Simulation summary

| formula | symmetry | system | method | average nearest-neighbor outward relaxation at the defect site [angstrom] | largest atomic shift in the host crystal [angstrom] |
|---|---|---|---|---|---|
| PtPd₂In | P4/mmm | neutral antisite indium on the platinum sublattice (In_Pt), cell size N_atoms = 32 | DFT (r2SCAN) | 0.018 | 0.126 |
| Ta₃Mo₅ | R3m | neutral antisite tantalum on the molybdenum sublattice (Ta_Mo) (site 1 of 5), cell size N_atoms = 32 | DFT (r2SCAN) | 0.023 | 0.035 |
| La₂Ag₃CuAl₄ | P4̄m2 | neutral antisite copper on the silver sublattice (Cu_Ag) (4-fold site), cell size N_atoms = 40 | DFT (r2SCAN) | -0.123 | 0.124 |
| ZrTa₂Pt₂Se₁₀ | P3̄m1 | neutral selenium vacancy (V_Se) (site 5 of 5), cell size N_atoms = 45 | r2SCAN+D3(BJ) | -0.032 | 0.083 |
| MnGaAl | P42/mmc | neutral Mn-on-Al antisite, 24-atom cell | DFT (r2SCAN) | 0.011 | 0.076 |
| TiNb₁₂Al₃ | Pmmm | neutral antisite aluminum on the niobium sublattice (Al_Nb) (site 4 of 5), cell size N_atoms = 32 | DFT (r2SCAN) | 0.021 | 0.088 |
| BaSrW₂O₈ | I4̄m2 | neutral oxygen vacancy (V_O) (site 1 of 2), cell size N_atoms = 36 | hybrid DFT (HSE06) | 0.358 | 0.372 |
| Rb2KMnF6 | I4/m | neutral F vacancy (4-fold site), 30-atom cell | DFT (r2SCAN) | 0.042 | 0.547 |